Calculated properties

According to PBEsol, a neutral molybdenum vacancy in tetragonal TiMoRh3Co3 (space group P4mm) (32-atom simulation cell) (remark: doubtful) has a net spin moment of the cell of 1.524 μB and a largest spin moment on one atom of 0.233 μB.

At the PBEsol+U level, manganese on the scandium site (site 3 of 3) in monoclinic YSc3AlN5 (space group Cm) (1 out of 9) shows a net spin moment of the cell of 4.001 μB and a largest spin moment on one atom of 3.970 μB.

At the PBEsol level, P substituting for Si (site 4 of 6) in SiGe (space group P3m1) (1 in 18) (remark: doubtful) shows a net spin moment of the cell of 0.229 μB and a largest spin moment on one atom of 0.013 μB.

At the LDA level, bismuth on the tungsten site in trigonal WMoS2Se2 (space group P-3m1) (1 out of 6) (remark: doubtful) shows a net spin moment of the cell of 0.259 μB and a largest spin moment on one atom of 0.070 μB.